Computed values

According to LAK on r²SCAN geometries, InGaZnO4 (R3m) doped with tungsten to 7.7×10²⁰ atoms/cm³ (6.25% of the indium sites) (crystal with Ga and Zn in separate layers, periodic array of neutral dopants, at the undoped r2SCAN lattice, site symmetry 3m, no spin-orbit coupling) (remark: the same calculation in HSE06 missed its lab check; its carriers are neither clearly free nor bound) has a theoretical Δ(E_C − E_V) on doping for the host-like band edges of 0.015 eV. According to r²SCAN, Si3Ge (space group P-4m2) in which B replaces 6.25% of the Ge atoms (7.5×10²⁰ cm⁻³) (periodically doped ordered alloy, neutral impurities, r2SCAN cell parameters from before doping, excluding SOC) (remark: the same calculation in HSE06 missed its lab check) has a theoretical Δ(E_C − E_V) on doping for the host-like band edges of 0.012 eV. At the r²SCAN on r²SCAN+rVV10 geometries level, Mo-site-doped 2H-MoS2 (P63/mmc) with an atomic ratio V/(Mo + V) of 4.17% (7.7×10²⁰ cm⁻³) (bulk layered material, ordered neutral dopants, lattice constants fixed at pristine r2SCAN+rVV10 values, SOC neglected) (remark: the same calculation in HSE06 missed its lab check) shows a theoretical Δ(E_C − E_V) on doping for the host-like band edges of -0.046 eV. According to HSE06 on r²SCAN geometries, InGaZnO4 (R3m) with Tl on 11.1% of the In sites (1.4×10²¹ cm⁻³) (crystal with Ga and Zn in separate layers, periodic array of neutral dopants, at the undoped r2SCAN lattice, no spin-orbit coupling) (remark: this method missed its lab check) has a theoretical Δ(E_C − E_V) on doping for the host-like band edges of -0.140 eV. At the r²SCAN level, β-Ga2O3 (C2/m) with Mo on 4.17% of the Ga sites (1.6×10²¹ cm⁻³) (periodic array of neutral dopants, site beside 6 O, at the undoped r2SCAN lattice, no spin-orbit coupling) (remark: not checked against measurements; other states lie between the host-like edges) shows a theoretical Δ(E_C − E_V) on doping for the host-like band edges of 0.163 eV. At the LAK on r²SCAN geometries level, InGaZnO4:Hf (R3m, 11.1% substitution on the Ga site, [Hf] = 1.4×10²¹ cm⁻³) (ordered uncharged dopants in a crystal with separate gallium and zinc layers, r2SCAN-optimized lattice of the undoped material, spin-orbit effects ignored) (remark: the same calculation in HSE06 missed its lab check) shows a theoretical Δ(E_C − E_V) on doping for the host-like band edges of 0.107 eV. At the LAK on r²SCAN geometries level, InGaZnO4 (R3m) doped with silicon to 4.9×10²⁰ atoms/cm³ (4% of the indium sites) (ordered uncharged dopants in a crystal with separate gallium and zinc layers, r2SCAN-optimized lattice of the undoped material, spin-orbit effects ignored) (remark: the same calculation in HSE06 missed its lab check) shows a theoretical Δ(E_C − E_V) on doping for the host-like band edges of -0.048 eV. At the HSE06 on r²SCAN geometries level, InP (F-43m) with a substitutional carbon concentration of 1.2×10²¹ cm⁻³ (6.25% of the phosphorus sublattice) (neutral dopants in a periodic supercell, lattice constants fixed at the undoped r2SCAN+rVV10 values, without SOC) (remark: this method missed its lab check) shows a theoretical Δ(E_C − E_V) on doping for the host-like band edges of -0.223 eV. According to LAK on r²SCAN geometries, Ge-substituted GaAs (F-43m, 3.7% Ge occupancy on the As site, 8.1×10²⁰ cm⁻³) (periodic dopants in the neutral charge state, lattice vectors of the r2SCAN-relaxed undoped host, spin-orbit effects omitted) (remark: the same calculation in HSE06 missed its lab check) has a theoretical Δ(E_C − E_V) on doping for the host-like band edges of -0.106 eV. According to HSE06 on r²SCAN geometries, SiGe (F-43m) with P on 6.25% of the Ge sites (1.5×10²¹ cm⁻³) (ordered alloy, periodic array of neutral dopants, at the undoped r2SCAN lattice, no spin-orbit coupling) (remark: this method missed its lab check) has a theoretical Δ(E_C − E_V) on doping for the host-like band edges of -0.025 eV. According to TASK on r²SCAN geometries, Si-substituted InP (F-43m, 3.7% Si occupancy on the P site, 7.3×10²⁰ cm⁻³) (neutral dopants in a periodic supercell, lattice constants fixed at the undoped r2SCAN+rVV10 values, without SOC) (remark: the same calculation in HSE06 missed its lab check) has a theoretical Δ(E_C − E_V) on doping for the host-like band edges of -0.132 eV. According to TASK on r²SCAN geometries, P6_3mc GaN with a substitutional Sn_Ga concentration of 6.1×10²⁰ cm⁻³ (1.39% of Ga sites) (periodic dopants in the neutral charge state, lattice vectors of the r2SCAN-relaxed undoped host, spin-orbit effects omitted) (remark: the same calculation in HSE06 missed its lab check) has a theoretical Δ(E_C − E_V) on doping for the host-like band edges of -0.099 eV. At the r²SCAN level, InGaZnO4:W (R3m, 11.1% substitution on the Zn site, [W] = 1.4×10²¹ cm⁻³) (Ga and Zn on separate crystal planes, periodically arranged neutral dopants, cell fixed to the undoped r2SCAN one, site point group m, spin-orbit interaction omitted) (remark: the same calculation in HSE06 missed its lab check) shows a theoretical Δ(E_C − E_V) on doping for the host-like band edges of 0.127 eV. According to TASK on r²SCAN geometries, Si (Fd-3m) with Sn on 1.85% of the Si sites (9.2×10²⁰ cm⁻³) (periodic array of neutral dopants, at the undoped r2SCAN lattice, no spin-orbit coupling) (remark: the same calculation in HSE06 missed its lab check) has a theoretical Δ(E_C − E_V) on doping for the host-like band edges of -0.064 eV. At the TASK on r²SCAN geometries level, ZnO (P63mc) with Lu on 2.78% of the Zn sites (1.2×10²¹ cm⁻³) (periodic array of neutral dopants, at the undoped r2SCAN lattice, no spin-orbit coupling) (remark: the same calculation in HSE06 missed its lab check) shows a theoretical Δ(E_C − E_V) on doping for the host-like band edges of -0.017 eV. At the r²SCAN level, diamond-structure Si (Fd-3m) in which Ga replaces 0.463% of the atoms (N_Ga = 2.3×10²⁰ cm⁻³) (periodic dopants in the neutral charge state, lattice vectors of the r2SCAN-relaxed undoped host, spin-orbit effects omitted) (remark: the same calculation in HSE06 missed its lab check) shows a theoretical Δ(E_C − E_V) on doping for the host-like band edges of -0.035 eV. According to HSE06 on r²SCAN geometries, Cl-doped β-Ga2O3 (C2/m, 1.67% of O sites substituted, 9.5×10²⁰ cm⁻³) (periodic array of neutral dopants, site beside 3 Ga (1 of them tetrahedral), at the undoped r2SCAN lattice, no spin-orbit coupling) (remark: this method missed its lab check) has a theoretical Δ(E_C − E_V) on doping for the host-like band edges of -0.100 eV. According to TASK on r²SCAN+rVV10 geometries, S-site-doped 2H-WS2 (P63/mmc) with an atomic ratio As/(S + As) of 1.56% (5.7×10²⁰ cm⁻³) (bulk layered material, ordered neutral dopants, lattice constants fixed at pristine r2SCAN+rVV10 values, SOC neglected) (remark: the same calculation in HSE06 missed its lab check) has a theoretical Δ(E_C − E_V) on doping for the host-like band edges of -0.054 eV. At the LAK on r²SCAN geometries level, GaAs (F-43m) with Si on 3.7% of the Ga sites (8.1×10²⁰ cm⁻³) (periodic array of neutral dopants, at the undoped r2SCAN lattice, no spin-orbit coupling) (remark: the same calculation in HSE06 missed its lab check) shows a theoretical Δ(E_C − E_V) on doping for the host-like band edges of -0.127 eV. At the r²SCAN level, ZnO (P63mc) at a doping level of 2.6×10²¹ cm⁻³ (6.25% substitution of Zn by Hf) (periodic dopants in the neutral charge state, lattice vectors of the r2SCAN-relaxed undoped host, spin-orbit effects omitted) (remark: the same calculation in HSE06 missed its lab check) shows a theoretical Δ(E_C − E_V) on doping for the host-like band edges of -0.204 eV. According to TASK on r²SCAN geometries, Sn-substituted GaAs (F-43m, 3.7% Sn occupancy on the Ga site, 8.1×10²⁰ cm⁻³) (periodic dopants in the neutral charge state, lattice vectors of the r2SCAN-relaxed undoped host, spin-orbit effects omitted) (remark: the same calculation in HSE06 missed its lab check) has a theoretical Δ(E_C − E_V) on doping for the host-like band edges of -0.094 eV. At the TASK on r²SCAN geometries level, Si3Ge (P-4m2) with B on 4.17% of the Si sites (1.5×10²¹ cm⁻³) (ordered alloy, periodic array of neutral dopants, site beside 4 Si, at the undoped r2SCAN lattice, site symmetry -42m, no spin-orbit coupling) (remark: the same calculation in HSE06 missed its lab check; another form is close in energy, and other methods may prefer it) shows a theoretical Δ(E_C − E_V) on doping for the host-like band edges of -0.109 eV. At the TASK on r²SCAN geometries level, SiGe (F-43m) with Ga on 0.926% of the Si sites (2.2×10²⁰ cm⁻³) (ordered alloy, periodic array of neutral dopants, at the undoped r2SCAN lattice, no spin-orbit coupling) (remark: the same calculation in HSE06 missed its lab check) shows a theoretical Δ(E_C − E_V) on doping for the host-like band edges of -0.027 eV. At the TASK on r²SCAN+rVV10 geometries level, 2H-WSe2 (P63/mmc) with 12.5% of the W atoms replaced by Nb (2.0×10²¹ cm⁻³) (bulk layered material, ordered neutral dopants, lattice constants fixed at pristine r2SCAN+rVV10 values, SOC neglected) (remark: the same calculation in HSE06 missed its lab check) shows a theoretical Δ(E_C − E_V) on doping for the host-like band edges of -0.109 eV.